First-principles data

At the r2SCAN-D4//ωB97X-D3(BJ) level, the gas-phase ion-pair dissociation e⁻ + MoHF → MoH⁺ + F⁻ + e⁻ (remark: not checked against measurements) shows a thermodynamic threshold energy at 0 K of 9.68 eV. At the CCSD(T)//ωB97X-D3(BJ) level, the gas-phase dissociative ionization e⁻ + Si2Me6 → SiMe3⁺ + SiMe3 + 2 e⁻ (remark: not checked against measurements) shows a thermodynamic threshold energy at 0 K of 9.70 eV. At the ωB97M-V//ωB97X-D3(BJ) level, the reaction Co(SiCl3)(CO)3(g) + e⁻ → Co(CO)3⁺(g) + SiCl3⁻(g) + e⁻ (remark: not checked against measurements; far from the other functionals) shows a thermodynamic threshold energy at 0 K of 6.05 eV. At the B2GP-PLYP-D3(BJ)//ωB97X-D3(BJ) level, the gas-phase dissociative electron attachment e⁻ + VO(OMe) → V(OMe) + O⁻ (remark: not checked against measurements) shows a thermodynamic threshold energy at 0 K of 5.32 eV. According to ωB97M-V//ωB97X-D3(BJ), the gas-phase ion-pair dissociation e⁻ + RuOI2 → RuI2⁺ + O⁻ + e⁻ (remark: not checked against measurements; a ground state's spin is unsure) has a thermodynamic threshold energy at 0 K of 11.79 eV. According to PBE0-D3(BJ)//ωB97X-D3(BJ), the gas-phase dissociative ionization e⁻ + TiCl3(OtBu) → TiCl2(OtBu) + Cl⁺ + 2 e⁻ (remark: not checked against measurements) has a thermodynamic threshold energy at 0 K of 16.96 eV. According to CCSD(T)//ωB97X-D3(BJ), dissociative ionization of gas-phase BCl(AsH3) by electron impact to give B(AsH3)⁺ + Cl + 2e⁻ (remark: not checked against measurements; the neutral has a lower form) has a thermodynamic threshold energy at 0 K of 11.69 eV. At the PBE0-D3(BJ)//ωB97X-D3(BJ) level, the gas-phase DEA channel GaF(OH) + e⁻ → GaF + OH⁻ (remark: not checked against measurements) shows a thermodynamic threshold energy at 0 K of 0.31 eV.